Simulation summary

| formula | case | theory | remark | result |
|---|---|---|---|---|
| 5-layer stack of MoS2 in AbA BcB CaC AcA CbC stacking | sites lettered from the bottom, anions in capitals | r2SCAN+rVV10 | not checked against measurements | interlayer binding energy (per interface) 22.19 meV/Å²; electrostatic potential step (vacuum above minus below) -167.8 mV; out-of-plane 2D polarization (positive upward) -1.486 pC/m |
| multilayer WS2 with 6 layers ordered AbA, BcB, CaC, AbA, BcB, CaC from the bottom up | sites lettered from the bottom, anions in capitals | DFT (LDA) | not checked against measurements; the LDA lacks long-range dispersion | interlayer binding energy (per interface) 12.10 meV/Å² |
| 5-layer stack of BN in Ab Ca Bc Cb Ba stacking | sites lettered from the bottom, anions in capitals | r2SCAN+rVV10 | not checked against measurements | interlayer binding energy (per interface) 21.49 meV/Å²; electrostatic potential step (vacuum above minus below) -124.2 mV; out-of-plane 2D polarization (positive upward) -1.100 pC/m |
| bilayer of H-MoSTe (S-Mo-Te from the bottom) on WSe2 sliding from AbA BcB to AbA CaC stacking | sites lettered from the bottom, anions in capitals, strained to a common lattice | rev-vdW-DF2 | not checked against measurements; sensitive to the choice of valence shells | interlayer binding energy (in AbA BcB stacking) 23.57 meV/Å²; sliding barrier (out of AbA BcB stacking) 23.92 meV per unit cell; sliding barrier per area (out of AbA BcB stacking) 2.507 meV/Å²; sliding barrier (out of AbA CaC stacking) 13.51 meV per unit cell; peak interlayer shear stress (out of AbA BcB stacking) 622 MPa |